Calculated properties

CaMg$_2$NAs (P4/mmm) by SCAN+rVV10 → atomic volume 16.9 Å3/atom
ordered Ta$_{0.5}$Nb$_{0.5}$Pt (C2/m), biaxially strained by +0.8% in the (001) plane by DFT-r2SCAN → lowest zone-center optical phonon frequency (negative if imaginary) 63.83 1/cm
KAgH$_3$ (I4/mmm) by DFT-HSE06 (remark: without LO-TO splitting) → ω$_{max}$(Γ) 1657 1/cm
Rb$_3$RhH$_6$ (Fm$\bar{3}$m) by DFT-r2SCAN → atomic volume 16.4 Å3/atom